{"compound": "Ge4Sn2Te3Se3", "space_group": "C2/m", "method": "GGA-PBEsol", "formation enthalpy [eV/atom]": -0.2}
{"compound": "Ba6Ni5O15", "space_group": "R32", "method": "GGA-PBEsol", "formation enthalpy [eV/atom]": -1.8}
{"compound": "CoPdSn2", "space_group": "P-3m1", "method": "GGA-PBEsol", "formation enthalpy [eV/atom]": -0.3}
{"compound": "Mg4NiRhPt2Sb4", "space_group": "I222", "method": "r2SCAN meta-GGA", "remark": "doubtful: it includes the strain energy of another functional's geometry", "formation enthalpy [eV/atom]": -0.5}
{"compound": "AgAu2Sn4", "space_group": "R-3m", "method": "DFT-LDA", "remark": "doubtful: it includes the strain energy of another functional's geometry", "formation enthalpy [eV/atom]": -0.1}
{"compound": "LaNiRuGe2", "space_group": "P4/nmm", "method": "r2SCAN meta-GGA", "formation enthalpy [eV/atom]": -0.7}
{"compound": "NbRu5RhAl5", "space_group": "I-4m2", "method": "SevenNet-l3i5 (machine-learned potential)", "formation enthalpy [eV/atom]": -0.7}
{"compound": "Ta2W3Mo4", "space_group": "P-3m1", "method": "HSE06 hybrid DFT", "formation enthalpy [eV/atom]": -0.1}
{"compound": "Sn2ZrS6", "system": "two-dimensional (2D) nanosheet", "method": "GGA-PBEsol", "formation enthalpy [eV/atom]": -0.8}
{"compound": "Zr6NiSn2", "space_group": "P-62m", "method": "GAM", "formation enthalpy [eV/atom]": -0.4}
{"compound": "Cu4InSn2Sb", "space_group": "Pmm2", "method": "N12", "formation enthalpy [eV/atom]": -0.1}
{"compound": "PbGeAs2", "space_group": "I-42d", "method": "r2SCAN meta-GGA", "formation enthalpy [eV/atom]": 0.0}
{"compound": "VTaSe4", "space_group": "P2/c", "method": "GGA-PBEsol", "formation enthalpy [eV/atom]": -0.6}
{"compound": "cubic perovskite SrNbO3", "method": "r2SCAN meta-GGA", "formation enthalpy [eV/atom]": -3.1}
{"compound": "MgCdZn4Te6", "space_group": "P3m1", "method": "r2SCAN meta-GGA", "formation enthalpy [eV/atom]": -0.6}
{"compound": "YIr2P2", "space_group": "P4/nmm", "method": "SevenNet-l3i5 (machine-learned potential)", "formation enthalpy [eV/atom]": -1.0}
{"compound": "Ca6IrO", "space_group": "P-31m", "method": "SevenNet-l3i5 (machine-learned potential)", "formation enthalpy [eV/atom]": -0.7}
{"compound": "PdAu5Cu4", "space_group": "Cmmm", "method": "PET-OMat-S (machine-learned potential)", "formation enthalpy [eV/atom]": -0.1}
{"compound": "PuIn3", "space_group": "Pm-3m", "method": "DFT-LDA", "formation enthalpy [eV/atom]": -0.3}
{"compound": "Au4Ga", "space_group": "I-42m", "method": "PET-OMat-S (machine-learned potential)", "formation enthalpy [eV/atom]": 0.0}
{"compound": "LuZnSbO", "space_group": "P4/nmm", "method": "MACE-MPA-0 (machine-learned potential)", "remark": "doubtful: it relaxed to a cell whose proportions differ from the given one's by over 8%", "formation enthalpy [eV/atom]": -1.8}
{"compound": "CrTeBr", "space_group": "C2/m", "method": "HSE06 hybrid DFT", "remark": "doubtful: it includes the strain energy of another functional's geometry", "formation enthalpy [eV/atom]": -0.8}
{"compound": "Bi6O8Se", "space_group": "R-3", "method": "MACE-MPA-0 (machine-learned potential)", "formation enthalpy [eV/atom]": -1.3}
{"compound": "MgTiPd2", "space_group": "Cmmm", "method": "PET-MAD-S 1.6 (machine-learned potential)", "formation enthalpy [eV/atom]": -0.6}
{"compound": "W3Pt2", "space_group": "P6_3/mmc", "method": "SevenNet-0 (machine-learned potential)", "formation enthalpy [eV/atom]": 0.5}
{"compound": "Ti4FeCo3", "space_group": "I4/mmm", "system": "I4/mmm ordered phase, 50% dissimilar pairs", "method": "GGA-PBEsol", "formation enthalpy [eV/atom]": -0.4}
{"compound": "CaAs", "space_group": "P6_3/mmc", "system": "initially wurtzite", "method": "MS-PBEl", "formation enthalpy [eV/atom]": -0.6}
{"compound": "Ca2GeSb2", "space_group": "Cmc2_1", "method": "HSE06 hybrid DFT", "formation enthalpy [eV/atom]": -0.7}
{"compound": "Chevrel-phase Mo3Te4", "method": "r2SCAN meta-GGA", "formation enthalpy [eV/atom]": -0.3}
{"compound": "Ag2Sb2MnSe6", "space_group": "C2", "system": "C2 order with 44% unlike pairs", "method": "GGA-PBEsol", "formation enthalpy [eV/atom]": -0.2}
{"compound": "CaMg2AsSb", "space_group": "P3m1", "method": "DFT-LDA", "remark": "doubtful: it includes the strain energy of another functional's geometry", "formation enthalpy [eV/atom]": -0.9}
{"compound": "BaLaO", "space_group": "P4/nmm", "method": "MACE-MPA-0 (machine-learned potential)", "formation enthalpy [eV/atom]": -2.0}